1. tetragonal InPdCa2N (#123): LDA calculated electronic band gap 0.00 eV
2. monoclinic Na3ScY2O6 (#12), on the lattice of Y2ScCu3O6: r²SCAN calculated electronic band gap 2.54 eV